First-principles data

When the gas-phase reaction HfCl4 + Si(OCH3)(OSiH3)3 → Hf(CH3O)Cl3 + SiCl(OSiH3)3 (second reactant: a molecular model of a methoxy group; surface modeled: silica) is calculated with PW6B95-D3(BJ)//ωB97X-D3(BJ) (remark: not checked against measurements), the ΔH$_r$(T = 298 K) is 12.4 kJ/mol.
When the gas-phase reaction PtMe2(cod) + NH3 → PtMe(NH2)(cod) + CH4 (cod: 1,5-cyclooctadiene) is calculated with ωB97M(2)//PBE0-D3(BJ) (remark: not checked against measurements), the 298 K reaction enthalpy is -17.0 kJ/mol.
We ran r2SCAN-D4//PBE0-D3(BJ) on the gas-phase reaction CH3N(CH3)CH2C(CH3)O → CH3C(CH2)O + N(CH3)2 (remark: not checked against measurements) and found that its ΔH$_r$(T = 298 K) is 259.7 kJ/mol.
When the gas-phase reaction TiCpH(NMe2)2 → TiCp(NMe2) + HNMe2 is calculated with r2SCAN-D4//PBE0-D3(BJ) (remark: not checked against measurements), the 298 K reaction enthalpy is 210.8 kJ/mol.